## gaseous CoBr⁺, quartet, cation of: cobalt monobromide
ωB97X-D3(BJ) results
interatomic distance d(Co-Br): 2.180 angstrom